First-principles data

Task: estimate the DD-r2SCAN result for W on Hf's site in HfO2 [Pca21] (net spin 0 μB at charge +2 and 1 μB at charge +1) (remark: such values missed their lab check).
Answer: Franck–Condon energy EFC in final charge state +2, from the ground-state geometry of initial charge state +1 1.01 eV, Huang–Rhys S of the final charge state +2 after a vertical transition at the geometry of charge state +1 22, effective phonon energy ħΩ in charge state +2, along the +2/+1 configuration coordinate 39 meV, Franck–Condon energy EFC in final charge state +1, from the ground-state geometry of initial charge state +2 1.02 eV, Huang–Rhys S of the final charge state +1 after a vertical transition at the geometry of charge state +2 23 and effective phonon energy ħΩ in charge state +1, along the +2/+1 configuration coordinate 38 meV

Q: What does HSE06 + one-dimensional multiphonon theory give for the Na(Al) defect in α-Al2O3 (spin-polarized, total moment 2 μB at charge state 0 and 1 μB at charge state -1) (remark: the carrier changes its orbital on the way; from an extrapolated curve; near or past the s-wave limit, so it only shows fast capture; such values missed their lab check badly, and real capture can be far faster)?
A: The hole trapping cross-section at room temperature, direct multiphonon mechanism, trap charge -1 before capture is 1.1e-13 cm², the hole trapping cross-section at 150 K, direct multiphonon mechanism, trap charge -1 before capture is 2.2e-13 cm², the hole trapping cross-section at 450 K, direct multiphonon mechanism, trap charge -1 before capture is 6.5e-14 cm², the Cp (300 K, direct multiphonon capture, defect charge q = -1 before capture) is 8.5e-07 cm³/s and the Ea of the hole-capture cross-section σp(T) around 300 K (initial charge state q = -1) is -0.03 eV.

Q: What does HSE06-D3(BJ) on r2SCAN+rVV10 geometries give for one Se atom on free-standing graphene with a trivacancy (remark: r2SCAN+rVV10 missed the one such barrier measured; bonds of the sheet break open; partly strain, at r2SCAN+rVV10's lattice constant)?
A: The TS energy for crossing the sheet (free-atom reference) is -4.40 eV.

Task: estimate the LAK on r2SCAN geometries result for Zn2SnO4 (P4122) with Mo on 3.12% of the Zn sites (7.7×10²⁰ cm⁻³) (periodic array of neutral dopants, site beside 6 O, at the undoped r2SCAN lattice, no spin-orbit coupling) (remark: not checked against measurements).
Answer: impurity potential seen by electrons 1.11 eV from EC at a crystal momentum transfer of 0.63 Å⁻¹ (rms matrix element × V_cell) 16 eV Å³

Q: What does PBEsol on HSE06 geometries give for the Fe(Ga)–Li(Ga) pair in β-Ga2O3 [C2/m] (charge -1, spin 2, on the Ga site with 4 O at a mean 1.84 Å and the Ga site with 6 O at a mean 2.00 Å, about C1 symmetry, nucleus: Ga with 6 O at 1.93 to 2.07 Å, 3.03 Å from the atom with the most spin)?
A: The ⁶⁹Ga nuclear quadrupole coupling eQV_zz/h is 18.3 MHz and the Voronoi spin population of the atom is 0.011 electrons.

Task: estimate the HSE06 result for the Ca(Y)–Si(Y) pair in cubic Y2O3 [Ia-3] (charge -1, spin 1/2, on the Y site with 6 O at a mean 2.28 Å and the Y site with 6 O at a mean 2.28 Å, about C1 symmetry, nucleus: Si with 4 O at 1.66 to 1.70 Å, part of the defect, 3.75 Å from the atom with the most spin) (remark: this charge is never the stable one; the isotropic part lacks core polarization).
Answer: isotropic HFCC of ²⁹Si -20.1 MHz and silicon-29 dipolar hyperfine coupling constant (A∥ − A_iso)/2 -0.72 MHz

Q: What does r2SCAN+rVV10//rev-vdW-DF2 give for H2* → 2 H* on the (110) facet of NiAl, Al/Ni-terminated and precovered with 4.3 N(CH3)2 per nm² (surface cell area 0.94 nm²) (remark: the same calculation in rev-vdW-DF2 missed its lab check on clean surfaces' barriers; the barrier may be far too high, as the path may not begin at the reactant's lowest pose)?
A: The transition-state energy relative to the adsorbed reactant is 0.04 eV, the Ea,rev (from separately adsorbed products) is 1.10 eV and the change in transition-state energy from the clean surface, with both energies relative to the gas is 0.02 eV.

Task: estimate the RPBE on rescaled r2SCAN geometries result for the F(i) defect in W2C [P-31m] (F2 partial pressure of 1 bar, provided no compound precipitates) (remark: not checked against measurements).
Answer: log₁₀ solubility of F (F/host atomic ratio) at 100 °C -13.9, log₁₀ solubility of F (F/host atomic ratio) at 400 °C -9.6 and log₁₀ solubility of F (F/host atomic ratio) at 800 °C -7.6

Q: What does HSE06 ΔSCF on r2SCAN+rVV10 geometries give for a C atom (in C6H18N3Si; bonded to 3 H and N; one of 6 alike) of the adsorbed product of the step O-H* + SiH(NMe2)3 → O-Si(NMe2)3* + H2 on α-cristobalite SiO2(101) with 4.9 single silanols per nm² (coverage 0.61 per nm²) (remark: not checked against measurements; the product may have lower forms)?
A: The C 1s binding energy shift with respect to C bound to 3 H and one N in gaseous tris(dimethylamino)silane is 0.06 eV.

Task: estimate the LAK with a full core hole on r2SCAN geometries result for an O atom (neighbours Ga at 1.84 Å (which has 4 O), Zn at 1.87 Å (3 O), Zn at 1.94 Å (4 O); 2.41 Å from the defect) at an O vacancy (charge +2; the missing O was bonded to 1 Ga and 3 Zn; nearest metals Zn at 2.1 Å, Zn at 2.2 Å, Zn at 2.3 Å, Ga at 2.4 Å and Zn at 3.5 Å) in amorphous gallium zinc oxide with an atomic Ga:Zn ratio of 1:5 (convolved with a 1 eV broadening function, energies calibrated on the observed peak of ZnO) (remark: such values missed their lab check; a learned potential made the glass; includes a lasting rearrangement of the glass).
Answer: rising-edge energy at 0.25 Mb in the O K-edge absorption spectrum 531.92 eV, O K-edge XAS centroid (528–548 eV) 538.57 eV, O K-edge XAS peak position (1st of 3 peaks) 533.3 eV, absorption peak position E_peak at the O K edge (peak 2 of 3) 535.3 eV and O K-edge absorption peak energy (3rd of 3 peaks) 545.8 eV

Q: What does RPBE give for a Si dangling bond with two Ge back bonds and one O back bond near the interface between a HfO2/SiO2 stack and Si0.75Ge0.25(001) strained to the Si lattice constant (0.4 Å into the Si0.75Ge0.25 from interface 4, the lower (001) face of Si0.75Ge0.25 against SiO2, total charge 0, reaction: Si• + HF → Si-F + H) (remark: one path at one site in one model; the released atom ends up bonded, not free; an end point may not be fully relaxed; more than one step, with one saddle converged; not checked against measurements)?
A: The activation energy for the reverse reaction, Ea,r is 2.21 eV.

Q: What does ωB97M-V//ωB97X-D3(BJ) give for the gas-phase dissociation Hf(EtCp)(NMe2)2⁺ (rearranged) → Hf(EtCp)(NMe2) + NMe2⁺ (rearranged) (remark: not checked against measurements; spin-contaminated)?
A: The dissociation energy at 0 K is 4.79 eV.

Q: What does G0W0@ωB97X-D3(BJ)//ωB97X-D3(BJ) give for gaseous GaH(NEtMe) (name: (ethylmethylamido)hydridogallium) (remark: not checked against measurements)?
A: The EB of occupied level 7 (numbered from the HOMO, degenerate levels grouped) is 13.2 eV, the EB of occupied level 8 (numbered from the HOMO, degenerate levels grouped) is 13.5 eV, the EB of occupied level 9 (numbered from the HOMO, degenerate levels grouped) is 13.7 eV, the EB of occupied level 10 (numbered from the HOMO, degenerate levels grouped) is 14.5 eV, the EB of occupied level 11 (numbered from the HOMO, degenerate levels grouped) is 15.6 eV and the EB of occupied level 12 (numbered from the HOMO, degenerate levels grouped) is 15.9 eV.

Q: What does PBEsol on HSE06 geometries give for B on C's site next to Be on Si's site in 4H-SiC [P63mc] (4H polytype, charge 0, spin 1/2, on the hexagonal site of Si and the quasi-cubic site of C, about Cs symmetry, nucleus: Si with 4 C at 1.86 to 1.90 Å, 3.68 Å from the atom with the most spin, mean of 2 alike) (remark: this charge is never the stable one; probably depends on the cell's size; the isotropic part lacks core polarization)?
A: The isotropic HFCC of ²⁹Si is 5.42 MHz and the silicon-29 dipolar hyperfine coupling constant (A∥ − A_iso)/2 is -0.54 MHz.

Q: What does HSE06 give for Au on Si's site in HfSiO4 [I41/amd]?
A: The minimum Au–O interatomic distance in charge state +1 is 1.85 Å, the off-center displacement of Au (charge state +1) is 0.05 Å, the minimum Au–O interatomic distance in charge state 0 is 1.90 Å, the off-center displacement of Au (charge state 0) is 0.00 Å, the minimum Au–O interatomic distance in charge state -1 is 1.94 Å and the off-center displacement of Au (charge state -1) is 0.01 Å.

Q: What does rev-vdW-DF2 give for an ordered monolayer of the alkene C9H10 (Si-H* + R-CH=CH2 → Si-CH2CH2R*, R = benzyl) on H-terminated Si(100)-(2×1) (one H per dimer atom) (3.38 molecules per square nanometre, with 2 in the computational cell) (remark: not checked against measurements)?
A: The energy change per molecule on reaction of the gas with the uncoated surface (negative if energy is released) is -1.82 eV and the areal reaction energy ΔE/A (uncoated surface and gas as reference, ΔE < 0 favorable) is -6.1 eV/nm².